formula	system	method	remark	result
reaction [Cd(C$_2$O$_4$)(H$_2$O)$_4$] + C$_2$O$_4$²⁻ ⇌ [Cd(C$_2$O$_4$)$_2$(H$_2$O)$_2$]²⁻ + 2 H$_2$O in aqueous solution	ligand, in any protonation state: oxalate	PBE0-D3(BJ)/SMD//B3LYP-D4 with 12 explicit outer waters	the same calculation in ωB97M-V/SMD missed its lab check; the method's mean absolute error on like measurements is 3.3 log units	log stability constant (log₁₀ K) at 25 °C 1.4
the aqueous equilibrium [Ru(C2H8N2)(H2O)4]²⁺ + C2H8N2 ⇌ [Ru(C2H8N2)2(H2O)2]²⁺ + 2 H2O	ligand, in any protonation state: ethylenediamine	PBE0-D3(BJ)/SMD//B3LYP-D4 with 12 explicit outer waters	the same calculation in ωB97M-V/SMD missed its lab check; the method's mean absolute error on like measurements is 3.3 log units; a structure keeps a stray imaginary mode	log stability constant (log₁₀ K) at 25 °C 18.7
formation of the neutral complex [VO(C$_2$O$_4$)(H$_2$O)$_3$] from [VO(H$_2$O)$_5$]²⁺ and C$_2$O$_4$²⁻ with release of 2 H$_2$O in aqueous solution	ligand, in any protonation state: oxalate	ωB97M-V/C-PCM//B3LYP-D4 with no outer waters	the same calculation in ωB97M-V/SMD missed its lab check	log stability constant (log₁₀ K) at 25 °C 31.6
ligand substitution [Ce(H$_2$PO$_4$)(H$_2$O)$_7$]²⁺ + H$_2$PO$_4$⁻ ⇄ [Ce(H$_2$PO$_4$)$_2$(H$_2$O)$_6$]⁺ + H$_2$O in aqueous medium	ligand, in any protonation state: phosphate	ωB97M-V/SMD//B3LYP-D4 with no outer waters	this method missed its lab check; the method's mean absolute error on like measurements is 9.3 log units	log stability constant (log₁₀ K) at 25 °C 8.7; Δ$_r$G⦵(25 °C) -49.6 kJ/mol
aqueous ligand exchange [Sc(H$_2$O)$_7$]³⁺ + C$_6$H$_4$O$_2$²⁻ → [Sc(C$_6$H$_4$O$_2$)(H$_2$O)$_4$]⁺ + 3 H$_2$O	ligand, in any protonation state: catecholate	r2SCAN-D4/SMD//B3LYP-D4 with 12 explicit outer waters	the same calculation in ωB97M-V/SMD missed its lab check; the method's mean absolute error on like measurements is 2.9 log units	log stability constant (log₁₀ K) at 25 °C 20.0
substitution of C$_3$H$_3$N$_2$⁻ for H$_2$O in aqueous [Ir(H$_2$O)$_6$]³⁺ to form [Ir(C$_3$H$_4$N$_2$)(OH)(H$_2$O)$_4$]²⁺	ligand, in any protonation state: pyrazole	PBE0-D3(BJ)/SMD//B3LYP-D4 with no outer waters	the same calculation in ωB97M-V/SMD missed its lab check; the method's mean absolute error on like measurements is 10.0 log units	log stability constant (log₁₀ K) at 25 °C 36.1
formation of [La(C$_2$O$_4$)$_2$(H$_2$O)$_4$]⁻ from [La(C$_2$O$_4$)(H$_2$O)$_7$]⁺ and C$_2$O$_4$²⁻ in aqueous solution with release of 3 H$_2$O	ligand, in any protonation state: oxalate	ωB97M-V/C-PCM//B3LYP-D4 with no outer waters	the same calculation in ωB97M-V/SMD missed its lab check	log stability constant (log₁₀ K) at 25 °C 13.8
ligand substitution [Pb(C$_2$H$_3$N$_3$)(H$_2$O)$_5$]²⁺ + C$_2$H$_3$N$_3$ ⇄ [Pb(C$_2$H$_3$N$_3$)$_2$(H$_2$O)$_3$]²⁺ + 2 H$_2$O in aqueous medium	ligand, in any protonation state: 1,2,4-triazole	ωB97M-V/SMD//B3LYP-D4 with 12 explicit outer waters	this method missed its lab check; the method's mean absolute error on like measurements is 2.5 log units	log stability constant (log₁₀ K) at 25 °C -1.2; Δ$_r$G⦵(25 °C) 6.6 kJ/mol
solution equilibrium [Au(C$_2$H$_8$N$_2$)(H$_2$O)$_2$]^3+ + C$_2$H$_8$N$_2$ <=> [Au(C$_2$H$_8$N$_2$)$_2$]^3+ + 2 H$_2$O with water as the solvent	ligand, in any protonation state: ethylenediamine	PBE0-D3(BJ)/SMD//B3LYP-D4 with no outer waters	the same calculation in ωB97M-V/SMD missed its lab check; the method's mean absolute error on like measurements is 10.0 log units	log stability constant (log₁₀ K) at 25 °C 39.8
formation of [BaBr(H$_2$O)$_8$]⁺ from [Ba(H$_2$O)$_9$]²⁺ and Br⁻ in water with loss of H$_2$O	-	ωB97M-V/SMD//B3LYP-D4 with 12 explicit outer waters	this method missed its lab check; the method's mean absolute error on like measurements is 2.5 log units	log stability constant (log₁₀ K) at 25 °C -1.1; Δ$_r$G⦵(25 °C) 6.4 kJ/mol
ligand substitution [Y(H$_2$PO$_4$)(H$_2$O)$_7$]²⁺ + H$_2$PO$_4$⁻ ⇄ [Y(H$_2$PO$_4$)$_2$(H$_2$O)$_6$]⁺ + H$_2$O in aqueous medium	ligand, in any protonation state: phosphate	ωB97M-V/C-PCM//B3LYP-D4 with no outer waters	the same calculation in ωB97M-V/SMD missed its lab check	log stability constant (log₁₀ K) at 25 °C 13.0
reaction [Sn(C$_6$H$_4$O$_2$)(H$_2$O)$_2$] + C$_6$H$_4$O$_2$²⁻ ⇌ [Sn(C$_6$H$_4$O$_2$)$_2$]²⁻ + 2 H$_2$O in aqueous solution	ligand, in any protonation state: catecholate	r2SCAN-D4/SMD//B3LYP-D4 with 12 explicit outer waters	the same calculation in ωB97M-V/SMD missed its lab check; the method's mean absolute error on like measurements is 2.9 log units	log stability constant (log₁₀ K) at 25 °C 8.4
formation of [Sc(C$_6$H$_4$O$_2$)$_2$(H$_2$O)$_2$]⁻ from [Sc(C$_6$H$_4$O$_2$)(H$_2$O)$_4$]⁺ and C$_6$H$_4$O$_2$²⁻ in aqueous solution with release of 2 H$_2$O	ligand, in any protonation state: catecholate	r2SCAN-D4/SMD//B3LYP-D4 with 12 explicit outer waters	the same calculation in ωB97M-V/SMD missed its lab check; the method's mean absolute error on like measurements is 2.9 log units	log stability constant (log₁₀ K) at 25 °C 13.8
aqueous 1:1 reaction of [V(H$_2$O)$_6$]³⁺ with the HPO$_4$²⁻ anion yielding [V(H$_2$PO$_4$)(OH)(H$_2$O)$_4$]⁺ plus H$_2$O	ligand, in any protonation state: phosphate	PBE0-D3(BJ)/SMD//B3LYP-D4 with no outer waters	the same calculation in ωB97M-V/SMD missed its lab check; the method's mean absolute error on like measurements is 10.0 log units	log stability constant (log₁₀ K) at 25 °C 27.4
the aqueous equilibrium [Ir(H2O)6]³⁺ + C6H5N3 ⇌ [Ir(C6H5N3)(H2O)5]³⁺ + H2O	ligand, in any protonation state: benzotriazole	LC-ωPBE-D3(BJ)/SMD//B3LYP-D4 with no outer waters	the same calculation in ωB97M-V/SMD missed its lab check; the method's mean absolute error on like measurements is 10.4 log units	log stability constant (log₁₀ K) at 25 °C 11.1
reaction [Pb(C$_2$H$_3$O$_2$)(H$_2$O)$_3$]⁺ + C$_2$H$_3$O$_2$⁻ ⇌ [Pb(C$_2$H$_3$O$_2$)$_2$(H$_2$O)] + 2 H$_2$O in aqueous solution	ligand, in any protonation state: acetate	DLPNO-CCSD(T)/CBS//B3LYP-D4 plus ωB97M-V/SMD solvation with no outer waters	the same calculation in ωB97M-V/SMD missed its lab check; the method's mean absolute error on like measurements is 9.5 log units	log stability constant (log₁₀ K) at 25 °C 8.3